Simulation summary

Calculations on SbB3P2As2 (space group P3m1) (on the lattice of AlB3P2As2) with DFT-HSE06 yield a computed energy gap of 0.00 eV.